compound	theory	remark	result
orthorhombic FeAl$_{6}$ (001)/cubic ZnS (110)	r²SCAN+rVV10	this method failed a lab check: work of separation	work of separation per unit area 0.952 J/m2
2L-ZrTe$_{3}$	r²SCAN+rVV10	-	interfacial normal stiffness 53.7 GPa/nm; interlayer shear force constant per unit area 13.7 GPa/nm; spacing between the closest atomic planes of the two layers 3.31 angstrom